{"formula": "non-crystalline Ga2O3", "case": "Ga atom (bonded to 5 O; 3.71 Å from the defect) at an O vacancy holding one H (charge -1; as H on metal; the missing O was bonded to 4 Ga; nearest metals Ga at 1.2 Å, Ga at 1.5 Å, Ga at 3.2 Å, Ga at 3.4 Å and Ga at 3.4 Å)", "xc": "r2SCAN", "remark": "such values missed their lab check; a learned potential made the glass; metals trap two of the electrons, and in HSE06 such forms are almost never as stable as charge +1", "quadrupole coupling C_Q of ⁷¹Ga [MHz]": 7.1, "field-gradient asymmetry η": 0.56}
{"formula": "I in place of one Si atom in the top plane of the Si-terminated MnP-type RhSi(011) surface", "case": "axes b < a < c, I relaxes off the site", "xc": "r²SCAN+rVV10 on rescaled rev-vdW-DF2 geometries", "remark": "the same calculation in rev-vdW-DF2 missed its lab check on pure metals; reference state: a whole plane shifted sideways, so it may depend on the slab's size", "segregation energy (from the like site 4.2 Å deep, negative if this site is favored) [eV]": -3.53}
{"formula": "solid Al2(C7H10NO)2(Me)4 (C7H10NO has SMILES [O-]N=C1CC2CCC1C2)", "case": "molecular crystal, space group C2/c, 2 formula units per primitive cell", "xc": "rev-vdW-DF2", "shortest intermolecular Al-C contact [Å]": 4.25}
{"formula": "glassy Si2N2O", "case": "reaction Si-O + HF → Si-F + H-O of one molecule with one Si-O bond, at one 1.62 Å bond picked for a low transition state, with the attacked Si bonded to 2 O and 2 N, and the leaving O to 2 Si at an angle of 94° to the bond", "xc": "PBE0-D3(BJ) on r²SCAN+rVV10 geometries", "remark": "a learned potential made the glass; the molecule splits at another bond first; the attacked bond doesn't fully break", "calculated gap of the cell at Γ (in the product) [eV]": 5.72}
{"formula": "amorphous TiO2 with 4.1 OH per nm²", "case": "reaction Ru(tmm)(CO)3 → Ru(tmm)(CO)2* + CO (Ru(tmm)(CO)3 = tricarbonyl(trimethylenemethane)ruthenium) at a full inhibitor layer of butanethiol (bound by BuSH + OH* → C4H9S* + H2O; 2.7 per nm²), 1.46 nm² cell, gas at 10 Pa", "xc": "transition-state theory on rev-vdW-DF2//r²SCAN+rVV10", "remark": "not checked against measurements; one patch of a glass that a learned potential made; with estimated vibrations", "log10 of the rate constant of the reaction from the adsorbed state in s⁻¹ (250 °C)": -7.1}
{"formula": "Ti adatom on free-standing 1L 1H-TaS2 with one top-face S atom exchanged for O", "case": "where it lands from above, in a periodic sheet of 48 atoms", "xc": "rev-vdW-DF2", "work function (on the atom's side) [eV]": 5.38}
{"formula": "ferroelectric orthorhombic hafnium dioxide", "case": "palladium interstitial defect, in the lowest form on its migration path", "xc": "PBEsol", "remark": "a rival form or path lies close; not checked against measurements", "lowest principal value of the elastic dipole (positive if it expands the crystal) (charge +2, Fermi level at the valence band top) [eV]": 16.4, "middle principal value of the elastic dipole (positive if it expands the crystal) (charge +2, Fermi level at the valence band top) [eV]": 19.5, "highest principal value of the elastic dipole (positive if it expands the crystal) (charge +2, Fermi level at the valence band top) [eV]": 32.9}
{"formula": "clean (0001) facet of Ru", "case": "reaction HfCp(NMe2)3 → Hf(C5H5)(NMe2)2* + NMe2* (HfCp(NMe2)3 = (cyclopentadienyl)tris(dimethylamido)hafnium) at a full inhibitor layer of C6H6 (bound by C6H6 → C6H6*; 2.5 per nm²), 1.57 nm² cell", "xc": "r²SCAN+rVV10", "remark": "includes a rearrangement of the surface; the inhibitors move aside, over an unknown barrier", "reacting Hf-N distance at the transition state [Å]": 3.60, "reacting N-Ru distance at the transition state [Å]": 2.06}
{"formula": "non-crystalline InGaZnO4", "case": "O atom (bonded to 2 In and 2 Zn; 2.60 Å from the defect) at an O vacancy holding one H (charge -1; as H on metal; the missing O was bonded to 3 In and 1 Zn; nearest metals Zn at 1.6 Å, In at 2.0 Å, In at 2.3 Å, In at 2.5 Å and Ga at 3.6 Å)", "xc": "r2SCAN", "remark": "such values missed their lab check; a learned potential made the glass; metals trap two of the electrons, and in HSE06 such forms are almost never as stable as charge +1", "quadrupole coupling C_Q of ¹⁷O [MHz]": -2.20, "field-gradient asymmetry η": 0.82}
{"formula": "amorphous In-Ga-Zn-O (In:Ga:Zn = 1:3:2)", "case": "Ga atom (neighbours O at 1.83, 1.84 and 1.84 Å; H at 1.57 Å; nearest metal Ga at 3.07 Å; 1.57 Å from the defect) at an O vacancy holding two H (charge +2; as one H on metal and a hydroxyl; the missing O was bonded to 2 Ga and 1 Zn; nearest metals Ga at 1.7 Å, Zn at 1.9 Å, Ga at 2.5 Å, Ga at 3.1 Å and In at 3.5 Å)", "xc": "HSE06 on r²SCAN geometries", "remark": "such values missed their lab check; a learned potential made the glass", "quadrupole coupling C_Q of ⁷¹Ga [MHz]": -12.3, "field-gradient asymmetry η": 0.56}
{"formula": "gallium(III) nitride (GaN)", "case": "silicon incorporated on the nitrogen sublattice, charge 0, Cs but nearly C3v symmetry, atom: the defect's Si, with 4 Ga as neighbours", "xc": "r2SCAN", "single-atom (Einstein) wavenumber (stiffest axis, with all other atoms held) [cm-1]": 454, "single-atom (Einstein) wavenumber (middle axis, with all other atoms held) [cm-1]": 414, "single-atom (Einstein) wavenumber (softest axis, with all other atoms held) [cm-1]": 373}
{"formula": "neutral Te atom interacting with a neutral Hf atom in vacuum", "case": "lowest electronic state found, relative to the separate atoms", "xc": "scalar-relativistic Hartree-Fock", "remark": "not checked against measurements; lacks spin-orbit coupling, which matters here", "interaction energy (1.1 Å apart) [eV]": 195.4, "interaction energy (1.2 Å apart) [eV]": 131.1, "interaction energy (1.3 Å apart) [eV]": 88.33, "interaction energy (1.4 Å apart) [eV]": 60.21, "interaction energy (1.5 Å apart) [eV]": 41.61, "interaction energy (1.6 Å apart) [eV]": 28.30}
{"formula": "aqueous half-reaction [IrCl5(H2O)]⁻ + e⁻ ⇌ [IrCl5(H2O)]²⁻", "xc": "r²SCAN-D4/SMD//B3LYP-D4 with 12 explicit outer waters", "remark": "the method's mean absolute error on like measurements is 0.30 V", "standard reduction potential vs SHE [V]": 0.80}
{"formula": "zinc blende Si0.5Ge0.5", "case": "boron incorporated on the germanium sublattice complexed with a silicon vacancy, an ordered alloy, in its lowest form at each charge", "xc": "r2SCAN", "remark": "not checked against measurements", "transition level above valence band (+1/0) [eV]": 0.01, "pressure coefficient of the transition level's height above the valence band (+1/0) [meV/GPa]": -20, "pressure coefficient of the transition level's depth below the conduction band (+1/0) [meV/GPa]": 2}
{"formula": "the aqueous cleavage of the Si-O bond of Si(OH)F2-OSiH3 (a cluster model of SiO2) by NH2O⁻", "case": "3 further explicit waters, etchant at 1 mol/L, associative path", "xc": "ωB97M-V/C-PCM//B3LYP-D4", "remark": "this method missed its lab check", "Gibbs energy of the product complex relative to the separated reactants (25 °C) [kJ/mol]": -43.2}
{"formula": "hydroxylated α-Al2O3(0001), with 15.3 bridging OH per nm²", "case": "B atom (in B2H5; bonded to 3 H and B, and to O of the surface) of the adsorbed product of the step O-H* + B2H6 → O-B2H5* + H2, coverage 0.73 per nm²", "xc": "r²SCAN+rVV10", "remark": "the product may have lower forms", "shortest bond length B-H [Å]": 1.20, "longest bond length B-H [Å]": 1.42, "bond length B-B [Å]": 1.80, "bond length B-O (to the surface) [Å]": 1.35, "height above the adsorbate-free surface's top heavy atom [Å]": 1.4}
{"formula": "α-cristobalite SiO2 (101) with silanol number α_OH = 4.9 nm⁻² (single silanols)", "case": "N atom (in a molecule with no bond to the surface; bonded to 2 H and N; accepting an H bond from O; one of 2 alike) of intact adsorbed N2H4, coverage 0.61 per nm²", "xc": "r²SCAN ΔSCF on r²SCAN+rVV10 geometries", "remark": "not checked against measurements", "core-level N 1s binding-energy shift (relative to N bonded to 2 H and N in gaseous N2H4) [eV]": 0.78, "initial-state part of the N 1s shift (relative to N bonded to 2 H and N in gaseous N2H4) [eV]": 1.79, "final-state (screening) part of the N 1s shift (relative to N bonded to 2 H and N in gaseous N2H4) [eV]": -1.01}
{"formula": "rutile stannic oxide", "case": "molybdenum interstitial defect, with the pure elements as reservoirs", "xc": "rev-vdW-DF2 with HSE06 band edges", "remark": "a lower state may be missing; an unsure finite-size correction; the guest may have taken a host atom's site; not checked against measurements", "formation energy with Fermi level in mid gap [eV]": 0.23, "most stable charge with Fermi level in mid gap [e]": 5}
{"formula": "gas-phase reaction BCl2(hfac) → BCl2 + hfac", "case": "hfac: hexafluoroacetylacetonato", "xc": "ωB97M(2)//PBE0-D3(BJ)", "remark": "not checked against measurements", "bond dissociation enthalpy at 298 K [kJ/mol]": 540.9}
{"formula": "neutral Mg atom interacting with a neutral Zr atom in vacuum", "case": "lowest electronic state found, relative to the separate atoms", "xc": "scalar-relativistic MP2", "remark": "not checked against measurements; less sure, as one determinant describes the pair poorly", "interaction energy (2.4 Å apart) [eV]": 0.917}
{"formula": "boron nitride (BN)", "sg": "No. 216", "case": "antimony incorporated on the boron sublattice, charge +1, 1 unpaired electron, no free-carrier scattering, 1e20 defects/cm³, 300 K, relaxation-time approximation", "xc": "HSE06 (partly with r²SCAN force constants) + T-matrix and Boltzmann transport", "remark": "the same calculation in r2SCAN missed its lab check on dopants that give free carriers; the defect's scattering is probably a little low; leaves out scattering by the defect's spin or reorientation; from a small supercell, whose images affect the defect strongly", "phonon frequency (below which 50% of the heat is carried) [THz]": 12, "phonon mean free path (below which 50% of the heat is carried) [nm]": 77}
{"formula": "gaseous Ga(NH2)", "case": "name: amidogallium", "xc": "ωB97X-D3(BJ)", "Hirshfeld charge on the Ga atom [e]": 0.22, "Hirshfeld charge on the amido ligand [e]": -0.23}
{"formula": "elemental silicon (Si)", "case": "substitutional selenium impurity complexed with a hydrogen interstitial defect, net spin 0 μB at charge +1 and 1 μB at charge 0", "xc": "HSE06", "remark": "depends on the cell's size; such energies were too low in their lab check", "vertical photoionization energy (electron release from charge 0) [eV]": 0.06, "vertical emission energy if radiative (hole capture at charge 0) [eV]": 1.08, "vertical photoionization energy (hole release from charge +1) [eV]": 1.14}
{"formula": "F_O in amorphous Ga-Zn oxide (Ga:Zn = 1:1)", "case": "at an O site originally bonded to Ga at 1.83 Å, Zn at 1.97 Å, Zn at 2.07 Å, Zn at 2.31 Å", "xc": "HSE06", "remark": "a learned potential made the glass; not checked against measurements; one site in one model", "reaction energy of filling the O vacancy (negative if favourable) (from ½F2, charge 0 when empty and +1 when filled, Fermi level at the conduction band minimum) [eV]": -4.00, "reaction energy of filling the O vacancy (negative if favourable) (from ½F2, charge +2 when empty and +1 when filled, Fermi level at the conduction band minimum) [eV]": -5.96}
{"formula": "gas-phase dissociative ionization e⁻ + GeH(NMe2) → Ge(NMe2)⁺ + H + 2 e⁻", "xc": "ωB97M-V//ωB97X-D3(BJ)", "remark": "not checked against measurements", "thermochemical threshold energy at 0 K [eV]": 9.34}
{"formula": "neutral Ar atom interacting with a neutral Pt atom in vacuum", "case": "lowest electronic state found, head-on collision, by centre-of-mass energy", "xc": "scalar-relativistic CCSD(T)", "remark": "not checked against measurements", "distance of closest approach (at 300 eV) [Å]": 0.847, "distance of closest approach (at 1000 eV) [Å]": 0.614, "distance of closest approach (at 3000 eV) [Å]": 0.4326}
{"formula": "gas-phase negative ion formation via e⁻ + ClOF → ClF + O⁻", "xc": "ωB97M-V//ωB97X-D3(BJ)", "remark": "not checked against measurements", "thermochemical threshold energy at 0 K [eV]": 0.20}
{"formula": "non-crystalline Si3N4 with 4.3 surface NH2 and 4.3 surface NH per square nanometer", "case": "acetic acid adsorbed, 1.16 nm² cell, gas at 10 Pa", "xc": "transition-state theory on HSE06-D3(BJ)//r²SCAN+rVV10", "remark": "not checked against measurements; one patch of a glass that a learned potential made; the slab has a lower form", "log10 of the equilibrium fractional coverage by the intact molecule, ignoring reactions (250 °C)": -4.3}
{"formula": "single Mo adatom at a close-packed step on Mo(110) with 50% Co in the edge row, at every other site", "xc": "r²SCAN+rVV10", "remark": "this method missed its lab check on barriers; the added element's arrangement is assumed", "hopping barrier on the upper terrace [eV]": 0.683, "hopping barrier along the step's foot [eV]": 0.726, "barrier for descending the step by exchange, from its upper edge [eV]": 0.346, "Ehrlich-Schwoebel barrier by exchange (descent saddle less terrace saddle) [eV]": 0.282}
{"formula": "aluminium nitride (AlN)", "case": "carbon incorporated on the aluminum sublattice", "xc": "r2SCAN", "Bader charge of the C atom (defect charge +1) [e]": 1.01, "Bader charge of the C atom (defect charge 0) [e]": 0.83, "Bader charge of the C atom (defect charge -1) [e]": 0.19}
{"formula": "porous organosilicate glass (SiCOH) with a CH3:Si ratio of 2:3 (Si27C18O45H54 model)", "case": "one Ar atom, at one cell's lowest site, centred 2.91 Å from the nearest atom of the undisturbed glass, closest contact Ar to H 3.00 Å", "xc": "r²SCAN on r²SCAN+rVV10 geometries", "remark": "not checked against measurements; the glass is a bond-switching model", "solution energy (from the free gas, negative if bound) [eV]": -0.07}
{"formula": "reaction CdCl2(g) → CdCl(g) + Cl(g)", "xc": "r²SCAN-D4//ωB97X-D3(BJ)", "remark": "not checked against measurements", "bond dissociation energy at 0 K [eV]": 3.86}